Computed values

ordered In0.5Al0.5O in R-3m, neutral In vacancy, 28-atom supercell by r2SCAN -> largest displacement of a host atom 0.060 angstrom
Cd3 Se1 Te2 in P2, neutral Se on the Te site (site 1 of 3), 24-atom supercell, referenced to the pure elements by PET-OMat-S+D3(BJ) (machine-learned potential) -> defect formation energy -0.35 eV
Al8 Bi3 P5 in Pm by r2SCAN (remark: doubtful: the gap is so narrow that the bands may be inverted) -> electron band mass 0.26 m0
As2Te3, sheet by HSE06 -> CBM depth below vacuum 4.13 eV
Bi3 S2 Sb1 Se2 Te2 in Pm by rev-vdW-DF2 -> calculated E_gap 0.23 eV
InAl5P5Sb in Cm, neutral Sb-on-Al antisite (site 4 of 5), 36-atom cell, from the pure elements by LDA (remark: doubtful: it includes the strain energy of another functional's geometry) -> defect formation energy 2.10 eV
MnBe5Te6 in Cm by PBEsol -> m_h* (harmonic average over directions) 0.307 m0, modulus of rigidity (Hill average) 31.19 GPa, isotropic Young's modulus in the Voigt–Reuss–Hill (VRH) scheme 79.09 GPa, highest phonon frequency at q = 0 for the cell used in the calculation 485.2 cm-1, highest spin magnetic moment among all atomic sites 4.197 Bohr magnetons, enthalpy of mixing ΔH_mix from the F-43m end members BeTe and MnTe 11.06 meV per atom
Nb1 Ru6 Ti1 in P4/mmm, neutral Ru vacancy (next to 4 Nb and 8 Ru), 32-atom supercell by r2SCAN -> DOS near E_F (about ±0.4 eV) 1.120 states/eV per atom
Ir1 Pt7 in Fm-3m, neutral Pt vacancy (next to 12 Pt), 32-atom supercell by OFR2 -> DOS near E_F (about ±0.4 eV) 1.481 states/eV per atom
NbFe4B2, (100) film, about 8 Å thick (on the ordered crystal's own axes), with Co for the outermost Fe by r2SCAN -> DOS near E_F (about ±0.2 eV) 0.653 states/eV per atom, DOS spin polarization near E_F -16.27 %, highest spin magnetic moment among all atomic sites 2.515 Bohr magnetons
C2 P1 Sn1 Ta4, (11-20) slab, ≈8-Å-thick layer with the outermost Sn substituted by Ge, indices in the ordered crystal's lattice basis by r2SCAN -> DOS near E_F (about ±0.2 eV) 0.494 states/eV per atom
ordered In0.625Ga0.375Te0.25Se0.75 in P1 by rVV10 -> calculated energy of the lowest unoccupied state relative to the highest occupied state 0.029 eV
Lu1 Sn2 Zn1 in P4/nmm, (100) surface plane, t_film = 6.4 Å by LDA -> calculated E_gap 0.00 eV
VPd2Zn in P4/mmm by HSE06 -> DOS near E_F (about ±0.2 eV) 0.451 states/eV per atom, average band velocity magnitude at E_F 5.204 10⁵ m/s
Al2 C3 Nb2 Ti3 in R-3m, neutral Nb vacancy, 40-atom supercell, referenced to the pure elements by PET-OMat-S (machine-learned potential) -> defect formation energy 4.20 eV
Au5 Bi1 S4 in P-1 by PET-MAD-S 1.6 (machine-learned potential) -> lowest optical-branch frequency at the BZ center (negative for an imaginary mode) 10.09 cm-1